Pb2Sn2SSe3 (Pmm2), +0.75% uniaxial strain along [010] by BEEF-vdW → min. optical phonon freq. at Γ (imag. as negative) -96.00 cm^-1
RuBaAs (P4/nmm), +1% biaxial strain in the (001) plane by PET-OMat-S (machine-learned potential) → min. optical phonon freq. at Γ (imag. as negative) 59.94 cm^-1
Al<sub>2</sub>GeSe (I-42d) by PET-OMAD-S (machine-learned potential) → min. optical phonon freq. at Γ (imag. as negative) 72.94 cm^-1, average κ<sub>L</sub> at 300 K 17.70 W/(m K), phonon thermal conductivity κ<sub>ph</sub> in the plane normal to c at 300 K 18.49 W/(m K), κ<sub>ph</sub> ∥ c at 300 K 16.13 W/(m K), lattice thermal conductivity (κ<sub>xx</sub> + κ<sub>yy</sub> + κ<sub>zz</sub>)/3 at 300 K with one isotope per element 18.40 W/(m K)
PtAg3 (Pm-3m), +1% uniaxial strain along [001] by HISS → min. optical phonon freq. at Γ (imag. as negative) 111.5 cm^-1